Simulation summary

With LDA on r2SCAN+rVV10 geometries, we obtain for a shorted capacitor of polar (Pca21) Hf0.5Zr0.5O2 (001) between W(110) electrodes (8 cation planes thick, ordered alloy, bcc W strained to fit the film, abrupt single-domain model, polarization counted from cubic fluorite, with 1/2 O added for each outermost cation at its top interface, polarized toward the top interface) (remark: the same calculation in HSE06 missed its lab check) an electron barrier (interface that the polarization points away from) of 1.24 eV, an electron barrier (interface that the polarization points toward) of 1.13 eV, a hole barrier (interface that the polarization points away from) of 2.75 eV and a hole barrier (interface that the polarization points toward) of 2.87 eV.
With PBEsol with a finer k-mesh on r2SCAN+rVV10 geometries, we obtain for a shorted metal-ferroelectric-metal structure of Pca2_1 Hf0.5Zr0.5O2(001) with Ti-terminated TiN(111) as top and bottom electrodes (d = 8 cation planes, ordered cation sublattice, B1-phase TiN strained to be commensurate with the film, one domain, abrupt junctions, P referred to the cubic fluorite parent phase) (remark: the same calculation in HSE06 missed its lab check; the film became distorted at an interface) an electron barrier (interface that the polarization points away from) of 0.70 eV, an electron barrier (interface that the polarization points toward) of 0.44 eV, a hole barrier (interface that the polarization points away from) of 3.31 eV and a hole barrier (interface that the polarization points toward) of 3.57 eV.
With LDA on r2SCAN+rVV10 geometries, we obtain for a zero-bias MIM junction of FE Hf0.5Zr0.5O2(111) (Pca2_1) with Ru(0001) on both sides (6 cation layers, ordered alloy, hcp Ru strained to match the film, abrupt interfaces, single domain, P referenced to cubic fluorite, 1/2 extra F per outermost cation at the top interface, P pointing away from that interface) (remark: the same calculation in HSE06 missed its lab check) an electron barrier (interface that the polarization points away from) of 1.47 eV, an electron barrier (interface that the polarization points toward) of 1.71 eV, a hole barrier (interface that the polarization points away from) of 2.52 eV and a hole barrier (interface that the polarization points toward) of 2.27 eV.
Calculations on a short-circuited Pt(111)/wurtzite Al0.67Sc0.33N(0001)/Pt(111) capacitor (single-domain film of 8 cation layers, minority cations ordered in zigzag chains, sharp interfaces, fcc Pt electrodes strained to the film lattice) with TASK on r2SCAN+rVV10 geometries (remark: the same calculation in HSE06 missed its lab check) yield an electron barrier (interface that the polarization points away from) of 2.36 eV, an electron barrier (interface that the polarization points toward) of 2.73 eV, a hole barrier (interface that the polarization points away from) of 1.63 eV and a hole barrier (interface that the polarization points toward) of 1.26 eV.
Calculations on a short-circuited Rh(001)/wurtzite AlN(0001)/Rh(001) capacitor (8 cation planes in the film, lattice mismatch taken up by straining the fcc rhodium, sharp-interface monodomain model) with PBEsol with a finer k-mesh on r2SCAN+rVV10 geometries (remark: the same calculation in HSE06 missed its lab check) yield an electron barrier (interface that the polarization points away from) of 2.76 eV, an electron barrier (interface that the polarization points toward) of 2.73 eV, a hole barrier (interface that the polarization points away from) of 1.46 eV and a hole barrier (interface that the polarization points toward) of 1.50 eV.
With LDA on r2SCAN+rVV10 geometries, we obtain for a shorted capacitor of tetragonal (P4mm) PbTiO3 (001) between Pt(001) electrodes (17 cation planes thick, ending in PbO, fcc Pt strained to fit the film, single domain, with Ba in place of all the outermost cations at its top interface, polarized away from the top interface) (remark: the same calculation in HSE06 missed its lab check; an interface reacted) an electron barrier (interface that the polarization points away from) of 1.21 eV, an electron barrier (interface that the polarization points toward) of 0.69 eV, a hole barrier (interface that the polarization points away from) of 0.42 eV and a hole barrier (interface that the polarization points toward) of 0.94 eV.
Calculations on a (001)-oriented SrRuO3/P4mm-BaTiO3/SrRuO3 heterostructure with SrO-terminated electrodes under short-circuit boundary conditions (9 cation planes thick, ending in TiO2, cubic perovskite SrRuO3 strained to fit the film, abrupt single-domain model, polarity named as it started) with RPBE on r2SCAN+rVV10 geometries (remark: the same calculation in HSE06 missed its lab check; the film is so thin that its interfaces distort its middle; the film lost most of its polarization as it relaxed) yield an electron barrier (interface that the polarization points away from) of 0.59 eV, an electron barrier (interface that the polarization points toward) of 0.52 eV, a hole barrier (interface that the polarization points away from) of 1.26 eV and a hole barrier (interface that the polarization points toward) of 1.34 eV.